compound  symmetry  theory  result
hexagonal Ba₃Zn₅  P6₃/mmc  r2SCAN  shear modulus 13.9 GPa; Young's modulus 36.4 GPa; Poisson ratio 0.31; density 5.55 g/cm³; hydrostatic bulk modulus 31.6 GPa; universal anisotropy index 0.15
CrVO4-type O₄PTi  Cmcm  r2SCAN+U  electron density of states mass 3.9 m_e; effective density of conduction states at 300 K 1.9e+20 per cm³; distance to the next conduction band of its spin 0.06 eV; hole mass 9.5 m_e; hole density of states mass 20 m_e; effective density of valence states at 300 K 2.3e+21 per cm³
rhombohedral B₂KO₆RaY  R3m  r2SCAN  volume 14 Å³/atom
orthorhombic Cu₅IrY₆  Cmmm  r2SCAN  permittivity at 633 nm (ε1) -2.7; permittivity at 633 nm (ε2) 8.2
rhombohedral As₂Cs₂Rb₂Zn  R3̄m  r2SCAN+rVV10  hole mass (in the ab plane) 1.9 m_e; hole mass (along c) 1.2 m_e
cubic C₄CoLiO₄  P4̄3m  r2SCAN  nearest neighbours (C–O) 1.16 Å; nearest neighbours (Co–C) 1.73 Å; nearest neighbours (Li–O) 1.92 Å
rhombohedral Al₇CaCu₂La₂  R3̄m  r2SCAN  permittivity at 633 nm (ε1) -5.7; permittivity at 633 nm (ε2) 30
tetragonal GaNi₁₄Ta  P4/mmm  r2SCAN  calculated band gap 0.0 eV